DFT results

At the DFT-r2SCAN level, a single oxygen vacancy near the interface between (100)-oriented orthorhombic Hf0.5Zr0.5O2 and the amorphous Al2O3 beneath it (site in the amorphous Al2O3 film, 1.9 Å off interface 2, CN = 3 (Al)) (remark: one site in one model; shallow levels aren't counted; a lower structure may be missing) shows a stable charge with the Fermi level at the VBM of orthorhombic Hf0.5Zr0.5O2 of 2 e and a stable charge with the Fermi level at the CBM of orthorhombic Hf0.5Zr0.5O2 of 0.00 e.